DFT results

calcium nitride bromide (R3m) was studied in DFT-PBEsol (remark: doubtful), where its harmonic average of the effective mass of holes over crystal directions equals 2.708 m_e.
Within r²SCAN+D3(BJ)+SOC, ordered Cd0.5Hg0.25Zn0.25Te0.5Se0.25S0.25 (Pmm2) is found to have a harmonic average of the effective mass of holes over crystal directions of 0.133 m_e and an excess enthalpy over a mechanical mixture of Pmm2 Cd2HgZnSe3S and Pmm2 Cd2HgZnTe3S of 15.57 meV atom⁻¹.
ordered Rb0.6Na0.4I (Immm) was studied in HISS (remark: doubtful), where its harmonic average of the effective mass of holes over crystal directions equals 1.099 m_e.
Within DFT (LDA), CaCd2ZnTe4 (R3m) is found to have a harmonic average of the effective mass of holes over crystal directions of 0.355 m_e.
ordered YAl0.5In0.5I4 (P-1) was studied in rVV10, where its harmonic average of the effective mass of holes over crystal directions equals 0.427 m_e, its modulus of rigidity (Hill average) equals 7.52 GPa, its Hill-averaged Young's modulus equals 19.21 GPa, its largest normal-mode wavenumber at the simulation cell's Brillouin-zone center equals 176.2 cm^-1, its excess enthalpy over a mechanical mixture of C2/m YAlI4 and C2/m YInI4 equals 1.932 meV atom⁻¹ and its Poisson's ratio νH in the Hill approximation equals 0.277.
Within SG4, BeHgZn3S5 (R3m) is found to have a harmonic average of the effective mass of holes over crystal directions of 0.526 m_e.
Within DFT (LDA), In3Ga3SSe5 (Cm) is found to have a harmonic average of the effective mass of holes over crystal directions of 0.193 m_e.
Zr2CN4 (P-3m1) was studied in BEEF-vdW, where its harmonic average of the effective mass of holes over crystal directions equals 1.967 m_e.